Calculations on the H-transfer step from adsorbed Ru(C<sub>2</sub>H<sub>5</sub>) to the Ru(10-11) surface, Ru(C<sub>2</sub>H<sub>5</sub>)* → Ru(C<sub>2</sub>H<sub>4</sub>)* + H* with rev-vdW-DF2 (remark: this method missed its lab check; the barrier may be too low, as DFT didn't follow the whole path) yield an activation energy from the adsorbed reactant of 0.28 eV.